Calculated properties

scheelite-type strontium molybdate(VI) (space group I41/a), Ce incorporated on the Sr sublattice, 1 out of 4
functional: optB86b-vdW+U+SOC
total magnetic moment per cell: 1.944 μ_B
largest single-site spin moment (m_max): 0.952 μ_B
maximum on-site orbital magnetic moment (absolute value): 0.580 μ_B